First-principles data

compound & space group & system & lab value & method & result \\
\hline
InB3N4 & Pmm2, no. 25 & - & - & PBE+D3(BJ) & density 3.700 g/cm3; mean NN distance 1.509 Å; lattice parameter along the a axis 2.670 Å; unit-cell parameter b 6.519 Å; unit-cell parameter c 5.242 Å; average distance from the In site to its 3 nearest neighbors 1.913 Å \\
NbSiC2 & P3m1, no. 156 & P3m1-type order, 25% pairs of dissimilar atoms & - & GGA-PBE & density 4.875 g/cm3; mean NN distance 1.974 Å \\
tantalum titanium silicide TaTiSi2 & Cmmm, no. 65 & - & - & GGA-PBE & density 7.709 g/cm3; mean NN distance 2.579 Å; lattice parameter along the a axis 3.572 Å; unit-cell parameter b 4.560 Å; unit-cell parameter c 7.539 Å; average distance from the Ta site to its 12 nearest neighbors 2.839 Å \\
cubic CoSe2 & - & - & density 7.1618 g/cm³ (300 K), a = 5.859 Å & GGA-PBEsol & density 7.652 g/cm3; mean NN distance 2.369 Å; lattice parameter along the a axis 5.731 Å; average distance from the Se site to its 3 nearest neighbors 2.369 Å \\
In4PN3 & P-43m & - & - & LDA & density 6.429 g/cm3; mean NN distance 2.211 Å; lattice parameter along the a axis 5.161 Å; average distance from the N site to its 4 nearest neighbors 2.183 Å \\
ordered Cd0.5Zn0.5O & Pmn2_1, no. 31 & Pm-type order, 50% pairs of dissimilar atoms & - & GGA-PBEsol & density 6.315 g/cm3; mean NN distance 2.021 Å \\
Ta2VC3 & I4/mmm & - & - & GGA-PBE & density 11.66 g/cm3; mean NN distance 2.155 Å; lattice parameter along the a axis 3.109 Å; unit-cell parameter c 13.23 Å; average distance from the V site to its 6 nearest neighbors 2.193 Å \\
La & Fm-3m & at 8 GPa & La (P63/mmc) at ambient pressure: density 6.15 g/cm³ (at STP) & GGA-PBE & density 7.736 g/cm3 \\
fluorite-type LuH2 & - & biaxially strained by -0.75% in the (110) plane & unstrained LuH2 (fluorite, Fm-3m): density 9.22 g/cm³ & r²SCAN & density 9.553 g/cm3; mean NN distance 2.150 Å; minimum first-shell coordination distance d_min of Lu 2.150 Å; longest Lu bond length in the first coordination shell 2.158 Å; strain perpendicular to the (110) plane 0.369 % \\
InTi2N MAX phase & - & - & density 6.54 g/cm³ (theoretical density from lattice parameters), a = 3.07, c = 13.97 Å (hexagonal) & GGA-PBE & density 6.408 g/cm3; mean NN distance 2.325 Å; lattice parameter along the a axis 3.092 Å; unit-cell parameter c 14.06 Å; average distance from the Ti site to its 3 nearest neighbors 2.103 Å \\
ordered In2S1.5Te1.5 & C2/m, no. 12 & - & - & PBE+D3(BJ) & density 5.955 g/cm3; mean NN distance 2.687 Å; lattice parameter along the a axis 18.93 Å; unit-cell parameter b 3.950 Å; unit-cell parameter c 7.045 Å; angle between the a and c axes of the conventional cell 96.53 deg \\
SnSi4 & C2/m & - & - & GGA-PBE & density 3.564 g/cm3; mean NN distance 2.492 Å; average distance from the Sn site to its 4 nearest neighbors 3.075 Å \\
Ge2SbScS5 & P3m1, no. 156 & - & - & rev-vdW-DF2 & density 4.079 g/cm3; mean NN distance 2.629 Å; lattice parameter along the a axis 3.808 Å; unit-cell parameter c 15.30 Å; mean first-shell distance at the S site 2.705 Å \\
calcium osmium sulfide CaOsS3 & Pnma, no. 62 & - & - & GGA-PBE & density 5.803 g/cm3; mean NN distance 2.472 Å; lattice parameter along the a axis 6.609 Å; unit-cell parameter b 9.082 Å; unit-cell parameter c 6.226 Å; shortest interatomic distance involving Os 2.406 Å \\
Ga3Al2N3Bi2 & R3m, no. 160 & - & - & GGA-PBEsol & density 6.970 g/cm3; mean NN distance 2.102 Å; lattice parameter along the a axis 3.186 Å; unit-cell parameter c 58.78 Å; average distance from the N site to its 4 nearest neighbors 1.947 Å \\
LuYAl2O6 & Fm-3m & - & - & GGA-PBEsol & density 7.021 g/cm3; mean NN distance 1.980 Å; lattice parameter along the a axis 7.315 Å; average distance from the Lu site to its 12 nearest neighbors 2.586 Å \\